Simulation summary

| Crystal | Symmetry | Case | Theory | Remark | Result |
|---|---|---|---|---|---|
| 3R-MoS2 | R3m | H on S's site, on the 3a site with 3 Mo neighbours at a mean 2.40 Å, with the pure elements as reservoirs | rev-vdW-DF2 with HSE06 band edges | not checked against measurements | energy of defect formation with the Fermi level at the gap centre 2.77 eV; defect charge state q (EF at midgap) 0.00 e |
| silicon | - | B interstitial (B_i), chemical potentials referenced to the elemental phases | r2SCAN with HSE06 band edges | a lower state may be missing; the guest may have taken a host atom's site; not checked against measurements | energy of defect formation with the Fermi level at the gap centre 3.48 eV; defect charge state q (EF at midgap) 1 e |
| As2Se3 | C2/m | Zr on As's site, on the 4i site with 6 Se neighbours at a mean 2.68 Å, with the pure elements as reservoirs | DFT-HSE06 | a hybrid suits this metal reservoir poorly; not checked against measurements | energy of defect formation with the Fermi level at the gap centre -4.10 eV; defect charge state q (EF at midgap) 1 e; energy of formation for net charge +1 with the electron chemical potential at the VBM -4.61 eV; energy of formation for net charge -1 with the electron chemical potential at the VBM -2.97 eV |
| 2H-tungsten diselenide | - | K interstitial (K_i), chemical potentials referenced to the elemental phases | r2SCAN+rVV10 with HSE06 band edges | a lower state may be missing; not converged with the cell's size; not checked against measurements | energy of defect formation with the Fermi level at the gap centre 1.19 eV; defect charge state q (EF at midgap) 1 e |
| indium phosphide | - | Mg substitutional on In (MgIn), chemical potentials referenced to the elemental phases | DFT-HSE06 | not checked against measurements | energy of defect formation with the Fermi level at the gap centre -0.13 eV; defect charge state q (EF at midgap) -1 e; energy of formation for net charge -1 with the electron chemical potential at the VBM 0.58 eV |
| wurtzite cadmium sulfide | - | Zn interstitial (Zn_i), chemical potentials referenced to the elemental phases | DFT-HSE06 | a lower state may be missing; not checked against measurements | energy of defect formation with the Fermi level at the gap centre 0.60 eV; defect charge state q (EF at midgap) 2 e; energy of formation for net charge +2 with the electron chemical potential at the VBM -1.63 eV; energy of formation for net charge +1 with the electron chemical potential at the VBM 0.26 eV; energy of formation for net charge 0 with the electron chemical potential at the VBM 2.27 eV |
| indium arsenide | - | Li substitutional on In (LiIn), chemical potentials referenced to the elemental phases | r2SCAN+rVV10 with HSE06 band edges | not checked against measurements | energy of defect formation with the Fermi level at the gap centre 1.34 eV; defect charge state q (EF at midgap) -2 e |
| gallium arsenide | - | Sc substitutional on Ga (ScGa), chemical potentials referenced to the elemental phases | r2SCAN with HSE06 band edges | not checked against measurements | energy of defect formation with the Fermi level at the gap centre -0.63 eV; defect charge state q (EF at midgap) 0.00 e |
| 1T-hafnium disulfide | P-3m1, No. 164 | Y substitutional on Hf (YHf), chemical potentials referenced to the elemental phases | r2SCAN+rVV10 with HSE06 band edges | not checked against measurements | energy of defect formation with the Fermi level at the gap centre -0.12 eV; defect charge state q (EF at midgap) -1 e |
| dysprosium oxide | Ia-3, No. 206 | Mg substitutional on Dy (MgDy), 8a site, 6-fold coordinated by O, average neighbour distance 2.28 Å, with elemental reservoirs | rev-vdW-DF2 with HSE06 band edges | the guest's 4f shell is frozen; not checked against measurements | energy of defect formation with the Fermi level at the gap centre 3.35 eV; defect charge state q (EF at midgap) -1 e |
| hafnium oxide | P42/nmc, No. 137 | Y substitutional on Hf (YHf), chemical potentials referenced to the elemental phases | DFT-HSE06 | a hybrid suits this metal reservoir poorly; not checked against measurements | energy of defect formation with the Fermi level at the gap centre 0.32 eV; defect charge state q (EF at midgap) -1 e; energy of formation for net charge -1 with the electron chemical potential at the VBM 3.47 eV |
| alpha-antimony telluride | - | Hf substitutional on Sb (HfSb), chemical potentials referenced to the elemental phases | DFT-HSE06 | an unsure finite-size correction; a hybrid suits this metal reservoir poorly; not checked against measurements | energy of defect formation with the Fermi level at the gap centre -2.12 eV; defect charge state q (EF at midgap) 1 e; energy of formation for net charge +1 with the electron chemical potential at the VBM -2.33 eV |